Simulation summary

| compound | symmetry | case | method | result |
|---|---|---|---|---|
| triclinic AlGaV2O8 | P-1 | - | PBEsol | electron effective mass 2.34 m0 |
| rhombohedral Hf2Mn3Ir | R-3m | ↑↑↓ | LDA | density of states N(E) averaged over approximately EF ± 0.2 eV 1.274 states/eV per atom; spin polarization near the Fermi level -1.08 %; maximum site-projected spin moment 0.806 μ_B |